With r²SCAN+D3(BJ), we obtain for ZrSnTe4 (space group P-3m1) (+1% biaxial strain in the (0001) plane) a strain perpendicular to the (0001) plane of -0.998 %.
With GGA-PBE, we obtain for dimolybdenum nitride (space group R-3m) (-1.5% biaxial strain in the (0001) plane) a strain perpendicular to the (0001) plane of 1.280 %.
Calculations on Ti6VC2N5 (space group R3m) (+0.5% biaxial strain in the (0001) plane) with GGA-PBEsol yield a strain perpendicular to the (0001) plane of -0.318 %.
With PBE+D3(BJ), we obtain for W3MoS2Se6 (space group P3m1) (+1.6% biaxial strain in the (0001) plane) a strain perpendicular to the (0001) plane of -0.590 %.
With GGA-PBEsol, we obtain for VMoN2 (space group P-6m2) (-0.5% biaxial strain in the (0001) plane) a strain perpendicular to the (0001) plane of 0.268 %.
Calculations on Si3CGe2 (space group P3m1) (-1.5% biaxial strain in the (0001) plane) with GGA-PBEsol yield a strain perpendicular to the (0001) plane of 0.694 %.
With PBE+D3(BJ), we obtain for ordered MoSe1.5Te0.5 (space group P3m1) (-0.8% biaxial strain in the (0001) plane) a strain perpendicular to the (0001) plane of 0.338 %.
Calculations on IGZO (space group R3m) (-1% biaxial strain in the (0001) plane) with GGA-PBE yield a strain perpendicular to the (0001) plane of 0.929 %.
Calculations on Cr5P4I4 (space group P3m1) (+2% biaxial strain in the (0001) plane) with GGA-PBEsol yield a strain perpendicular to the (0001) plane of -1.491 %.
With GGA-PBEsol, we obtain for ordered Ga0.5Al0.5N (space group P3m1) (+1.5% biaxial strain in the (0001) plane) a strain perpendicular to the (0001) plane of -0.785 %.
Calculations on PbSbAsO6 (space group P-31c) (-2.4% biaxial strain in the (0001) plane) with GGA-PBEsol yield a strain perpendicular to the (0001) plane of 2.570 %.
With GGA-PBE, we obtain for SnGe2Se3 (space group P-3m1) (+1% biaxial strain in the (0001) plane) a strain perpendicular to the (0001) plane of -0.847 %.